formula	symmetry	functional	isotropic shear modulus μ (Hill approximation) [GPa]	polycrystalline Young's modulus (Hill) [GPa]	elastic modulus C11 [GPa]	elastic modulus C12 [GPa]	elastic modulus C13 [GPa]	elastic modulus C33 [GPa]
ZnTi2La	P4mm	PET-OMat-S (machine-learned potential)	25.45	67.59	87.35	44.72	58.67	95.19
Ga3RuMg2	R-3m	PET-OMat-S (machine-learned potential)	50.60	128.6	138.9	57.80	62.30	217.5